Calculated properties

| Crystal | Case | Theory | Remark | Result |
|---|---|---|---|---|
| hydrogenated amorphous silicon carbide (a-SiC:H, 42 at.% H, Si40C44H60 cell) | reaction Si-CH3 + HBr → Si-Br + CH4 of one molecule with one Si-CH3 bond, at one 1.89 Å bond picked as typical, with the attacked Si bonded to 3 C and 1 Si, and the leaving C to 3 H and 1 Si at angles of 107°, 107° and 119° to the bond | rev-vdW-DF2 on r2SCAN+rVV10 geometries | barely checked against measurements; the glass is a bond-switching model; probably about 0.2 eV too low, to judge by coupled cluster on molecules; the highest of 2 saddles | transition-state energy relative to the gas-phase molecule and pristine glass 1.37 eV; activation barrier ΔE‡ referenced to the molecule's most stable precursor state at the bond 1.94 eV |
| amorphous ternary oxide containing gallium and zinc in a mole ratio of 2 to 1 | Ga atom (neighbours O at 1.81, 1.82, 1.89 and 2.05 Å; nearest metal Zn at 2.81 Å; 2.94 Å from the defect) at an O vacancy (charge +2; the missing O was bonded to 2 Ga and 1 Zn; nearest metals Zn at 2.4 Å, Ga at 2.5 Å, Ga at 2.8 Å, Ga at 2.9 Å and Zn at 3.3 Å) | LAK on r2SCAN geometries | such values missed their lab check; a learned potential made the glass | NQCC C_Q for Ga-71 34.1 MHz; EFG asymmetry parameter η 0.65 |